DFT results

TlBeBr₃ [C2/m] was studied in r2SCAN+rVV10, where its avg. Bader charge (Tl) equals 0.73 e, its avg. Bader charge (Be) equals 1.69 e and its avg. Bader charge (Br) equals -0.80 e.